Computed values

## zinc-blende ZnSe [F-43m], interstitial F
r2SCAN meta-GGA results
Bader charge of the F atom in charge state +1: -0.69 e
Bader charge of the F atom in charge state -1: -0.83 e

## rhombohedral Bi2Te3 [R-3m], F on the Te site (F_Te), 3a site, CN = 6 (Bi), d_avg = 3.27 Å
r2SCAN+rVV10 results
Bader charge of the F atom in charge state +1: -0.81 e
Bader charge of the F atom in charge state -1: -0.82 e

## F_i in an amorphous-SiO2 stack bounded by Ru(0001) electrodes, with 1.1 more O atoms per nm², 3.5 Å into the electrode, measured from interface 2, 10.5×10¹³/cm²
HSE06 hybrid DFT results
remark: one site in one model; run without spin
Bader charge on F: -0.71 e

## corundum-type Ga2O3, interstitial F atom (F_i)
r2SCAN meta-GGA results
remark: the guest may have taken a host atom's site
Bader charge of the F atom in charge state +2: -0.80 e

## cubic BAs [F-43m], interstitial F
r2SCAN meta-GGA results
Bader charge of the F atom in charge state +1: -0.85 e
Bader charge of the F atom in charge state 0: -0.88 e
Bader charge of the F atom in charge state -1: -0.84 e